Calculations on cubic Mg3As2 (magnesium arsenide) in Pn-3m with DFT (PBEsol) yield a hole mass (harmonic mean over directions) of 0.491 m_e.